Computed values

Al single atom + 2 V_S2 (adjacent columns) in free-standing 1H-MoS₂ monolayer, TS for passing through the sheet
functional: r2SCAN+rVV10
vertical distance from the sheet midplane: 0.09 Å
electrons lost by Al according to Bader charge analysis: 1.52 e
atomic moment of aluminum by Hirshfeld analysis: 0.01 Bohr magnetons
total spin moment of the cell: 1 Bohr magnetons
closest Al–S distance: 2.32 Å
closest Al–Mo distance: 2.38 Å

S/h-BN (one atom on a pristine free-standing monolayer), where the atom lands
functional: r2SCAN+rVV10
distance d from the membrane midplane: 1.98 Å
atoms-in-molecules (Bader) charge of the sulfur atom: -0.25 e
magnetic moment in the PAW sphere of S: 0.00 μB
d_min(guest S–sheet N): 1.88 Å
maximum displacement d_max of any atom in the sheet: 0.30 Å
M_tot (spin): 0.00 Bohr magnetons